Computed values

- carbon substituting for oxygen together with added hydrogen near the amorphous Al2O3/amorphous In3GaZn2O8 interface, within non-crystalline In3GaZn2O8, 2.3 Å from interface no. 1: TASK (remark: one site in one model; a metastable level in HSE06; the glass itself may hold the carrier; the same calculation in HSE06 missed its lab check) 0/-1 CTL referenced to the VBM of amorphous In3GaZn2O8 1.43 eV